* Bi2MgBa2 (Cmc21, No. 36), Ba-on-Mg antisite, in the growth that favours it most: r²SCAN+rVV10 with HSE06 band edges defect formation energy E^f for a mid-gap Fermi level 1.09 eV
* Th2S5 (Pbcn), interstitial H, in the growth that favours it most: r²SCAN with HSE06 band edges defect formation energy E^f for a mid-gap Fermi level 1.58 eV
* orthorhombic MgSiN2, Mg-on-Si antisite, in the growth that favours it most: r²SCAN with HSE06 band edges defect formation energy E^f for a mid-gap Fermi level 1.92 eV
* TaGaSrO5 (C2/c, No. 15), F replacing O, site 4e at 0 0.06 0.25, in the growth that favours it most: r²SCAN with HSE06 band edges (remark: further charges may be stable) defect formation energy E^f for a mid-gap Fermi level -0.21 eV